| Formula | Symmetry | Case | Method | Result |
|---|---|---|---|---|
| Zr3SSe2Te3 | P3m1 | - | rev-vdW-DF2 | density of states within about 0.2 eV of the Fermi level 0.274 states/eV per atom |
| Mn2Al intermetallic | I4/mmm, tetragonal | biaxially strained by +1% in the (110) plane | HSE06 | density of states within about 0.2 eV of the Fermi level 0.765 states/eV per atom; mean Fermi velocity 3.253 10⁵ m/s; energy relative to the unstrained cell 2.330 meV/atom; mean in-plane stress, positive in tension 3.926 GPa |